Computed values

The etch step (*O)3SiH + HF(g) + NH3(g) → (*O)3SiF + H2(g) + NH3(g) (HF replacing H, with NH3 as the proton's relay) on α-cristobalite SiO2(101) with 4.9 Si-H per nm² (periodic slab with a lateral area of 1.63 nm²) was studied in RPBE//r2SCAN+rVV10 (remark: not checked against measurements), where its co-adsorption energy of both molecules before reaction (negative if bound) equals -0.33 eV, its reaction energy (from the separated reactants to the separated products) equals -1.24 eV, its reaction energy (from the separated reactants to the adsorbed products, before desorption) equals -1.13 eV and its desorption energy of both gaseous products equals -0.10 eV.